- Si2N2O (disilicon dinitride oxide), Si primary knock-on atom (PKA), sinoite structure with axes ordered c < b < a, struck atom with 3 N and 1 O neighbours, 200-atom supercell at 0 K, kicked along [-1 0.3 -0.33], 23° from pointing at a bonded neighbour, on a path that misses the O atom 1.5 Å ahead by 0.6 Å, one trajectory after a 32.6 eV recoil: r2SCAN molecular dynamics time of maximum E_pot 75.9 fs, distance between the recoiling atom and its original site at the time of maximum PE 2.71 angstrom, minimum N–N pair separation r_min attained in the simulation box 2.09 angstrom, N–O distance of closest approach in the simulation cell 1.34 angstrom, N–Si distance of closest approach in the simulation cell 1.53 angstrom, minimum O–O pair separation r_min attained in the simulation box 2.41 angstrom